Simulation summary

When Ag12CuIn3 (P4/mmm) (+2.4% uniaxial strain along [110], other dimensions held) is calculated with r²SCAN, the average DOS within approximately ±0.4 eV of the Fermi level is 0.294 states/eV per atom and the applied uniaxial stress (σ > 0 for tension) is 3.316 GPa.

We ran HSE06 on CeNiAlGa3 (Cmcm) and found that its average DOS within approximately ±0.4 eV of the Fermi level is 0.602 states/eV per atom.

When TaW3SSe7 (P3m1) is calculated with HSE06+D3(BJ), the average DOS within approximately ±0.4 eV of the Fermi level is 0.144 states/eV per atom.

When TiCoIrCu (P4_222) is calculated with PBEsol, the average DOS within approximately ±0.4 eV of the Fermi level is 0.831 states/eV per atom, the degree of spin polarisation around E_F is -25.93 % and the max. atomic spin moment m_s is 0.590 Bohr magnetons.